harmonic transition-state theory on rev-vdW-DF2 run on surface reaction Ni(CH₂CHCH₂)₂(a) → Ni(CH₂CHCH₂)(a) + CH₂CHCH₂(a) over Ni-terminated Ni₂Si(100) (δ phase, axes b < a < c) (remark: this method missed its lab check on barriers) finished: log10(kf/s⁻¹) at 200 °C = 9.6, log10(kf/s⁻¹) at 300 °C = 10.2, log10(kf/s⁻¹) at 400 °C = 10.6
HSE06 on r²SCAN geometries run on a-GaZnO (Ga:Zn = 1:5), O atom (bonded to 2 Ga and 1 Zn at 1.84 to 1.88 Å), defect-free, quenched sample 4 (remark: such values missed their lab check; a learned potential made the glass) finished: ¹⁷O C_Q = 4.97 MHz
HSE06 ΔSCF run on amorphous HfO2 on amorphous In2O3, O atom (bonded to 1 H at 0.97 Å and 2 In at 2.09 to 2.18 Å; bonded to the added H; 2.7 Å into the amorphous In2O3 from the interface) at interstitial H (charge +1; 2.1 Å into the amorphous In2O3 from the interface) in a stack (remark: atoms' shifts narrowly missed their lab check; one small model of the interface) finished: O 1s core-level shift relative to the same atom in the defect-free structure = 1.85 eV
transition-state theory on r²SCAN+rVV10 run on individual Sb atom on the (100) surface of Rh (remark: this method missed its lab check on barriers; the program warned about an electronic state; the prefactor is assumed, and may be tenfold off) finished: per-path rate constant for adatom exchange with a surface atom at 25 °C = 2.3e-15 s⁻¹, per-path rate constant for adatom exchange with a surface atom at 100 °C = 6.4e-10 s⁻¹, per-path rate constant for adatom exchange with a surface atom at 250 °C = 0.0010 s⁻¹, per-path rate constant for adatom exchange with a surface atom at 400 °C = 2.8 s⁻¹
RPBE//r²SCAN+rVV10 run on fluorinated β-Ga2O3(010), with 11.6 F per nm², ligand transfer F* + SiF3Cl → Cl* + SiF4, which hands Cl to a top Ga atom (originally bonded to 3 F and 2 O), 1.37 nm² cell (remark: r2SCAN+rVV10 missed its lab check on barriers; the barrier may be largely the molecule's release from another site; the surface is metastable, as it has a lower form) finished: intrinsic activation energy (relative to the adsorbed reactant) = 0.52 eV, apparent activation barrier relative to the separated reactants = 0.96 eV, energy barrier of the back reaction from the adsorbed products = 0.24 eV
transition-state theory with Eckart tunneling on ωB97M-V//ωB97X-D3(BJ) run on gas-phase abstraction pathway from Ga(C₂H₅)₃ + O to Ga(CH₃CH)(C₂H₅)₂ + OH (remark: in ωB97M-V at 300 °C it's limited by collisions, so only an upper bound; overstated, as the saddle lies below the reactants; the pair may be trapped as a complex) finished: base-10 logarithm of the limiting high-pressure rate constant k∞ in cm³ molecule⁻¹ s⁻¹ at 100 °C = -9.2, base-10 logarithm of the limiting high-pressure rate constant k∞ in cm³ molecule⁻¹ s⁻¹ at 200 °C = -9.2, base-10 logarithm of the limiting high-pressure rate constant k∞ in cm³ molecule⁻¹ s⁻¹ at 300 °C = -9.1, base-10 logarithm of the limiting high-pressure rate constant k∞ in cm³ molecule⁻¹ s⁻¹ at 400 °C = -9.1
DFT-LDA run on layered hexagonal (held flat) AlN with As on 2.08% of the anion sites, stress-free, Al48N47As cell (remark: not checked against measurements) finished: E − Ewz = 213.7 meV per formula unit
r²SCAN+rVV10 run on Sn_5/1T-SnS₂ (monolayer), unreacted with the surface (remark: this method missed its lab check) finished: total energy difference, heaped or upright configuration minus flat-lying configuration = 0.08 eV